Computed values

compound & space group & system & method & remark & largest atomic spin magnetic moment [μB] \\
\hline
Ti2ZrMoTe8 & P2/m, #10 & sheet, 2 monolayers & HISS & not the ground state & 2.355 \\